* cesium carbide CsC (Pnma, orthorhombic), B substitutional on C (B_C) (6-fold site), 1 in 16: PBEsol (remark: doubtful: the cell isn't fully relaxed) substitution energy 2.12 eV
* Ta2O5 (Pmmn), As substituting for O (site 1 of 3), 2.5% As: r2SCAN+D3(BJ)-ATM net spin magnetisation per cell 1 μ_B, largest single-site spin moment (m_max) 0.454 μ_B